NaLiSnF6 (P312, No. 149), on the lattice of NaLiTiF6
functional: r2SCAN
lowest optical phonon frequency at Γ (imaginary shown as negative): 103.2 cm-1
mean electronic dielectric constant ε∞: 2.091
static refractive index n(0) averaged over directions: 1.446
birefringence (ne − no): -0.002

Cs2NaAsBr5Cl (I4mm, No. 107)
functional: r²SCAN-L
Cs2NaAsBr6–Cs2NaAsCl6 mixing energy (Fm-3m endmembers as reference): 1.496 meV per atom